We ran DFT (r2SCAN) on a (100)-oriented surface of chromium monosilicide in P4/nmm (10.5 Å thin film) (remark: doubtful) and found that its work function Φ is 4.70 eV. Measurements on CrSi (P213) find a work function of 3.47 eV (298 K).
When substitutional Ta in 2H-metallic silver (1 of 36 replaced) is calculated with r2SCAN+SOC, the DOS within ~0.4 eV of EF is 0.346 states/eV per atom.